According to rev-vdW-DF2//r2SCAN+rVV10, the removal of one surface atom as RuOCl4(g) on Ru(0001), with a quarter layer of O in hcp hollows (2×2), after adsorbing 11.9 Cl per nm² (1.01 nm² cell) (remark: not checked against measurements; a rebuilt layer, which a real surface needn't reach; an upper bound; r2SCAN+rVV10's magnetism here may be an artefact) has a lowest removal energy found among the sites, with any ligands supplied by the surface of 2.83 eV.
At the DFT-r2SCAN level, NaCl-type AlN with Sc substituting 41.7% of the cations (fully relaxed, single Al28Sc20N48 SQS) (remark: the same calculation in r2SCAN+rVV10 missed its lab check) shows a relative energy with respect to the wurtzite phase of 127.0 meV per formula unit.
According to HSE06 on r2SCAN+rVV10 geometries, Hf0.5Zr0.5O2:La (Pca2₁, 6.25% cation-site substitution, 1.56% of O sites vacant for charge balance) (Hf15Zr15La2O63 SQS supercell, one configuration, matched to the polar phase's (111) plane at -3% biaxial strain, own lowest-energy orientation) (remark: not checked against measurements) has a ΔE relative to the polar Pca2_1 film of -1.5 meV per formula unit.
At the rev-vdW-DF2 level, *MoOI → *MoI + *O on Mo3Si(110) (Si-terminated) (remark: this method puts whole depositions too far uphill) shows a reaction energy at infinite separation of the adsorbed species of 0.47 eV.
At the scalar-relativistic r2SCAN level, an isolated Br⁰–Cd⁰ atom pair (putative electronic ground state) shows a gap from the lowest to the next electron configuration found with the atoms 0.3 Å apart of 0.28 eV, a gap from the lowest to the next electron configuration found with the atoms 0.4 Å apart of 0.22 eV, a gap from the lowest to the next electron configuration found with the atoms 0.45 Å apart of 0.01 eV, a gap from the lowest to the next electron configuration found with the atoms 0.5 Å apart of 0.10 eV and a gap from the lowest to the next electron configuration found with the atoms 0.6 Å apart of 0.66 eV.
According to r2SCAN+rVV10, SiH4/r-TiO2(110) (clean) (coverage 0.87 per nm², reacted: split into SiH3 (on O) and H (on O), 1 Si-H bond opened) (remark: not checked against measurements; electrons probably enter the slab's conduction band, so it's sensitive to the cell and method; depends on the slab's thickness; other products may be lower) has a ΔE_ads, reactive, from the gas phase (exothermic < 0) of -1.47 eV.
At the ωB97X-D3(BJ) level, gaseous Te(OH)(OiPr) (name: hydroxo(isopropoxo)tellurium) shows a charge on the Te atom from Hirshfeld population analysis (HPA) of 0.30 e, a Hirshfeld charge on the OH ligand of -0.15 e and a net charge on the O-i-Pr group from Hirshfeld population analysis of -0.15 e.
According to r2SCAN-D4//ωB97X-D3(BJ), the gas-phase dissociative ionization e⁻ + La(vinyl)Cl2 → La(vinyl)Cl⁺ + Cl + 2 e⁻ (remark: not checked against measurements) has a thermochemical reaction threshold ΔE(0 K) of 10.68 eV.
According to DFT-HSE06, wurtzite Al0.75Sc0.25N with Ti on 8.33% of the cation sites and C on 8.33% of the anion sites (stress-free, one quasi-random Al32Sc12Ti4C4N44 cell) (remark: the same calculation in r2SCAN+rVV10 missed its lab check) has an εxx^∞ (x ⊥ c) of 5.09 and a high-frequency relative permittivity ε∞ along c of 5.47.
According to DD-r2SCAN, Si on Hf's site next to a vacancy of O in HfZrO4 in Pc (an ordered alloy, in its lowest form at each charge) (remark: the supercell may bias an open shell's anisotropy; not checked against measurements) has a lowest eigenvalue of the elastic dipole tensor in charge state -1, with the Fermi level at the VBM (positive for lattice expansion) of 0.8 eV, a middle of the three eigenvalues of the elastic dipole P, charge state q = -1, Fermi level pinned at the VBM, P > 0 for expansion of 4.8 eV and a largest elastic dipole eigenvalue at charge -1, Fermi energy at the valence-band maximum (positive if the lattice expands) of 7.7 eV.
At the DFT-r2SCAN level, an In atom (bonded to 6 O; 2.62 Å from the defect) at interstitial H (charge -1; as a hydroxyl; nearest metals In at 2.6 Å, Zn at 2.6 Å, In at 2.6 Å, In at 2.6 Å and Zn at 2.7 Å) in amorphous In-Ga-Zn-O (In:Ga:Zn = 2:1:1) (remark: not checked against measurements; a learned potential made the glass; it may ionize in a larger cell; metals trap two of the electrons, and in HSE06 such forms are almost never as stable as charge +1; without the cell's charged background, about 0.2 eV higher per unit of positive charge; with the core hole its sign may differ) shows an initial-state indium 1s core-electron binding energy minus its mean value in the film without defects of -0.05 eV and an In 1s binding energy shift without final-state effects, relative to the same atom in the absence of the defect of 0.04 eV.
At the ωB97X-D3(BJ) level, gaseous AlO(OH) (name: hydroxooxoaluminium) shows a zero point energy (ZPE) of 0.427 eV.
At the DD-r2SCAN level, Sb on Si's site next to interstitial F in diamond cubic Si in Fd-3m (in its lowest form at each charge) (remark: the pair may not be bound) shows a relaxation volume in charge state +2 with the Fermi level at the valence band maximum of 25.5 Å^3, a relaxation volume in charge state +2 with the Fermi level at the conduction band minimum of 20.0 Å^3, a (dE_f/dε_∥)_min over orientations, (001) biaxial strain, tension positive, q = +2, EF = E_VBM of -202 meV/%, a (dE_f/dε_∥)_max over orientations, (001) biaxial strain, tension positive, q = +2, EF = E_VBM of -194 meV/%, a dE_f/dε for uniaxial stress ∥ [110] (ε > 0 in tension, q = +2, EF = E_VBM, min. over orientations) of -139 meV/% and a max. dE_f/dε over orientations (uniaxial stress ∥ [110], tensile ε > 0, q = +2, EF = E_VBM) of -48 meV/%.
According to r2SCAN+rVV10, the etch step CHF3(g) → CHF2 (on 1 Cu) + F (on 3 Cu) (CHF3 breaking its C-F bond) on bare Cu(100) (1.01 nm² cell) (remark: not checked against measurements) has an activation energy from the adsorbed state of 1.53 eV, an energy of the transition state relative to the isolated reactants of 1.29 eV, an energy barrier for the back reaction of 1.59 eV and an overall barrier (largest rise from any state to a later one) of 1.53 eV.
At the DFT-PBEsol level, a palladium-on-aluminum substitution in theta-copper dialuminide in I4/mcm (remark: not checked against measurements) shows a change in defect formation energy at -1.5% volumetric strain under hydrostatic deformation of -33 meV, a change in defect formation energy at +1.5% volumetric strain under hydrostatic deformation of 33 meV, a change in defect formation energy at -2% biaxial strain in the (001) plane of 41 meV, a change in defect formation energy at +2% biaxial strain in the (001) plane of -105 meV, a change in defect formation energy at -1% strain under uniaxial stress along [100] of 7 meV and a change in defect formation energy at +1% strain under uniaxial stress along [100] of -16 meV.
According to HSE06 ΔSCF on r2SCAN geometries, a complex of a carbon-on-silicon substitution and a carbon-on-oxygen substitution in α-quartz silica in P3221 (charge 0, atom: C with 2 O at 1.33 to 1.34 Å and 1 C at 1.36 Å, part of the defect) (remark: such values missed their lab check) has a C 1s binding energy minus that of carbon substituting for silicon in charge state 0 of -4.24 eV.